Computed values

r2SCAN predicts that the ZnBe(CN2)2(110) surface (space group I-42d) has a surface energy σ of 0.54 J m-2.